DFT results

At the r2SCAN+rVV10 level, Ta2PtSe2S4 in C2/m, no. 12 shows a nearest neighbours (Pt–S) of 2.34 Å, a nearest neighbours (Pt–Se) of 2.46 Å and a nearest neighbours (Ta–S) of 2.48 Å.

According to r2SCAN+rVV10, La2NI2Br in C2/m, no. 12 has a nearest neighbours (La–N) of 2.37 Å, a nearest neighbours (La–Br) of 3.05 Å and a nearest neighbours (La–I) of 3.25 Å.

According to r2SCAN+U, SrV4O10 in P-1, no. 2 has a nearest neighbours (V–O) of 1.60 Å and a nearest neighbours (Sr–O) of 2.56 Å.

According to r2SCAN, LaPtGa in Pnma, no. 62 has a nearest neighbours (Pt–Ga) of 2.68 Å and a nearest neighbours (La–Pt) of 2.99 Å.

At the r2SCAN+rVV10 level, Ag2In2SeS3 in C2, no. 5 shows a nearest neighbours (In–S) of 2.48 Å, a nearest neighbours (Ag–S) of 2.52 Å and a nearest neighbours (In–Se) of 2.58 Å.

At the r2SCAN+rVV10 level, PdCrTe4 in P2/m shows a nearest neighbours (Pd–Te) of 2.68 Å and a nearest neighbours (Cr–Te) of 2.69 Å.

At the r2SCAN+rVV10 level, TlIn2TaCl8 in P-1 shows a nearest neighbours (Ta–Cl) of 2.33 Å, a nearest neighbours (In–Cl) of 2.75 Å and a nearest neighbours (Tl–Cl) of 3.07 Å.

According to r2SCAN+U+rVV10, NiSeO3 in C2/m, no. 12 has a nearest neighbours (Se–O) of 1.71 Å and a nearest neighbours (Ni–O) of 2.02 Å.

At the r2SCAN+rVV10 level, anti-Ruddlesden-Popper Sr4P2O shows a nearest neighbours (Sr–O) of 2.39 Å and a nearest neighbours (Sr–P) of 3.03 Å.

At the r2SCAN level, Ag2BeGeS4 in I-4, no. 82 shows a nearest neighbours (Be–S) of 2.12 Å, a nearest neighbours (Ge–S) of 2.23 Å and a nearest neighbours (Ag–S) of 2.55 Å.

According to r2SCAN, CaZnF4 in I41/a, no. 88 has a nearest neighbours (Zn–F) of 1.93 Å and a nearest neighbours (Ca–F) of 2.32 Å.

According to r2SCAN, CaAlSiO4F in C2/c, no. 15 has a nearest neighbours (Si–O) of 1.63 Å, a nearest neighbours (Al–F) of 1.82 Å and a nearest neighbours (Ca–F) of 2.28 Å.